1. SnGe3 [P-3m1], +4.5% biaxial strain in the (0001) plane: r²SCAN calculated energy gap 0.00 eV
2. Al2Ga3InN6 [No. 8]: LDA calculated energy gap 2.02 eV
3. ordered Hf0.75Ti0.25O2 [No. 38]: PBE calculated energy gap 2.72 eV
4. ZrTi3O8 [C222], -2.4% biaxial strain in the (100) plane: PBEsol calculated energy gap 2.14 eV
5. MgPbSb4O12 [No. 162]: rSCAN calculated energy gap 2.76 eV
6. SmS [No. 225]: SCAN calculated energy gap 0.00 eV; vs measured: band gap = 0.2 eV (semiconducting, 4f-5d separation)
7. ordered CsAuI1.5Cl1.5 [No. 42], +2.4% strain applied along the [001] axis: PBEsol (remark: doubtful: the k-points may have missed a band edge, or a crossing of bands) calculated energy gap 0.61 eV
8. wurtzite Si0.5Ge0.5, +2.4% (11-20) biaxial strain: GW (G0W0@LDA) (remark: doubtful: the step to a band edge, which was taken from another method's bands, may not hold here) calculated energy gap 0.53 eV; vs measured: Si0.5Ge0.5 (alloy, amorphous): optical gap = 1.43 eV (film, hydrogenated a-Si,Ge:H, about 50 at.% Ge, magnetron sputtered, Tauc plot)
9. Ga2SeS [P-6m2]: LDA calculated energy gap 1.10 eV
10. orthorhombic MoGe2, +2% strain applied along the [001] axis: r²SCAN calculated energy gap 0.00 eV; vs measured: unstrained MoGe2 (phase not stated): band gap = 0 eV (metallic, no gap)
11. Li6SbBi [No. 166], +1% (0001) biaxial strain: GW (G0W0@PBE) calculated energy gap 1.03 eV
12. MoSeTe, sheet: r²SCAN calculated energy gap 1.35 eV